Crystal & Symmetry & Method & Unit cell dimension a [Å] & c [Å] & ρ_calc [g cm⁻³] & Mean nearest-neighbour distance [Å] \\
\hline
Li2Ba2SbBi & P-6m2 & HSE06 & 4.949 & 9.194 & 5.274 & 3.122 \\
LaCoSb2 & P4/nmm, no. 129 & r2SCAN & 4.426 & 10.09 & 7.415 & 2.874 \\